Simulation summary

* TaBS (R-3m): r²SCAN+rVV10 average partial charge on tantalum by Bader partitioning 1.72 e, average partial charge on boron by Bader partitioning -0.86 e, average partial charge on sulfur by Bader partitioning -0.87 e
* TiFe3Co4 (Pmmm): DFT-r2SCAN average imaginary part of the interband relative permittivity (800–2500 nm) 31
* Hf2WFe5B2 (P4/mbm, no. 127): DFT-r2SCAN average partial charge on hafnium by Bader partitioning 1.62 e, average partial charge on tungsten by Bader partitioning 0.25 e, average partial charge on iron by Bader partitioning -0.39 e, average partial charge on boron by Bader partitioning -0.77 e
* NaNi3O6 (C2/m, no. 12): r²SCAN+U shifted to the HSE06 gap long-wavelength index of refraction 2.43, high-frequency relative permittivity 5.92, n at 589 nm 2.66, birefringence Δn at long wavelengths 0.556, optical anisotropy Δn (589 nm) 0.715, photon energy at which the direct absorption coefficient reaches 1 μm⁻¹ 2.43 eV
* VNi4Pt4 (I4/mmm): DFT-r2SCAN absolute value of the spin moment μ_S at the V site (SOC included) 0.33 μB, absolute value of the spin moment μ_S at the Ni site (SOC included) 0.61 μB, absolute value of the spin moment μ_S at the Pt site (SOC included) 0.17 μB, net spin magnetic moment including spin–orbit interaction 2.55 μB per formula unit
* BaIn5 (P6/mmm, no. 191): DFT-r2SCAN real part of the dielectric function at 633 nm -20, dielectric loss factor ε″ at 633 nm wavelength 17
* Mg2RuSi2 (C2/m, no. 12): DFT-r2SCAN g(E_F) 0.36 per eV per atom
* Fe2TiSn (P4/mmm, no. 123): DFT-r2SCAN formation energy -0.08 eV atom⁻¹
* Na4Ti5O12 (C2/m, no. 12): DFT-r2SCAN single-crystal elastic constant C44 39.9 GPa, single-crystal elastic constant C55 43.5 GPa, single-crystal elastic constant C66 78.6 GPa, single-crystal elastic constant C15 -6.8 GPa, single-crystal elastic constant C25 -0.3 GPa, single-crystal elastic constant C35 10.6 GPa
* CsRb3Os2O8 (P-3m1, no. 164): DFT-r2SCAN conduction-band density-of-states effective mass 12 m₀, effective density of states for electrons at T = 300 K 1e+21 per cm³, separation between the lowest conduction band and the next one of the same spin 0.00 eV, hole eff. mass 21 m₀, m_h* (DOS) 18 m₀, effective valence band density of states (300 K) 1.9e+21 per cm³
* Bi2SnF8 (C2/m, no. 12): DFT-r2SCAN average Bader volume of Bi 16.0 Å³, average Bader volume of Sn 19.1 Å³, average Bader volume of F 13.4 Å³
* TaNb2Mo (F-43m, no. 216): DFT-r2SCAN CIE L* 79, colour parameter a* 0.00, yellowness (b*) 0.00, chroma (C*_ab) 0.00
* Ba2Te3O8 (C2/c): r²SCAN+rVV10 shifted to the HSE06 gap refractive index along the b axis at 589 nm 1.73, refractive index at 589 nm in a direction 49° from the a axis 1.73, refractive index at 589 nm at 40° to the c axis 1.83
* CoPt2 (Immm): DFT-r2SCAN g(E_F) 0.66 per eV per atom
* CsGdZnTeSe2 (Cmcm, no. 63): r²SCAN+rVV10 splitting between the top valence band and the next same-spin band 0.07 eV
* Sc3Pd2Au2 (C2/m, no. 12): DFT-r2SCAN g(E_F) 0.66 per eV per atom
* titanium(IV) carbonate (Ti(CO3)2) (P2_1/c, no. 14): DFT-r2SCAN conduction-band density-of-states effective mass 1.0 m₀, effective density of states for electrons at T = 300 K 2.6e+19 per cm³, energy difference between the first and second conduction bands 0.63 eV, hole eff. mass 2.4 m₀, m_h* (DOS) 2.4 m₀, effective valence band density of states (300 K) 9.5e+19 per cm³
* CdFeSn(PO4)3 (R3c, no. 161): r²SCAN+U zz component of the P electric-field-gradient tensor in its principal axis system -1.58 ×10²¹ V/m², EFG asymmetry (P) 0.97
* La6ZnSb2 (P-62m, no. 189): r²SCAN+rVV10 modulus of rigidity (G) 23.4 GPa, Young modulus 60.2 GPa, transverse contraction ratio 0.28, theoretical density 6.48 g/cm^3, bulk modulus (K) 46.6 GPa, universal anisotropy 0.18
* Ba2SrSb2 (P21/c): r²SCAN+rVV10 bulk modulus B 26 GPa
* Ag3SbF12 (P-1, no. 2): DFT-HSE06 calculated band gap 1.58 eV
* Sr3Th3PuN8 (R-3m, no. 166): r²SCAN shifted to the HSE06 gap index of refraction at 589 nm for light polarized perpendicular to the c-axis 2.78, RI at 589 nm (along c) 2.44
* SrAs2S4 (Cc): DFT-HSE06 calculated band gap 2.48 eV
* Pd2SnTe (P-6m2, no. 187): DFT-HSE06 calculated SOC-corrected band gap 0.00 eV
* ZrCu2P2 (P-3m1, no. 164): DFT-r2SCAN interband ε_2 at 0.5 eV 22, interband ε_2 at 0.75 eV 23, interband ε_2 at 1 eV 25, interband ε_2 at 1.25 eV 21, interband ε_2 at 1.5 eV 17, interband ε_2 at 2 eV 15
* PdAu8Zn2 (C2/m, no. 12): DFT-r2SCAN volume-normalised absorption cross-section of a small spherical particle in water over 400–700 nm 27 μm²/μm³, volume-normalised absorption cross-section of a small spherical particle in water over 700–1350 nm 2.4 μm²/μm³
* CaLa3Pd12 (P4/mmm, no. 123): DFT-r2SCAN interband ε_2 at 0.5 eV 12, interband ε_2 at 0.75 eV 3.6, interband ε_2 at 1 eV 2.1, interband ε_2 at 1.25 eV 2.5, interband ε_2 at 1.5 eV 5.6, interband ε_2 at 2 eV 17
* Na3Ce2AcTe6 (C2/m): r²SCAN+rVV10 shifted to the HSE06 gap long-wavelength index of refraction 2.36, high-frequency relative permittivity 5.58, n at 589 nm 2.51, birefringence Δn at long wavelengths 0.106, optical anisotropy Δn (589 nm) 0.137, photon energy at which the direct absorption coefficient reaches 1 μm⁻¹ 3.36 eV
* TiPdPt2 (P4/mmm, no. 123): DFT-r2SCAN single-crystal elastic constant C11 352 GPa, single-crystal elastic constant C12 177 GPa, single-crystal elastic constant C13 185 GPa, single-crystal elastic constant C33 350 GPa, single-crystal elastic constant C44 140 GPa, single-crystal elastic constant C66 141 GPa
* BaSrAsI (R3m, no. 160): r²SCAN+rVV10 formation energy -1.73 eV atom⁻¹
* TiICl2 (Amm2, no. 38): r²SCAN+U+rVV10 mean atomic volume 30.2 Å³/atom
* CaY2Ir2 (P4/mbm, no. 127): DFT-r2SCAN bulk modulus B 93 GPa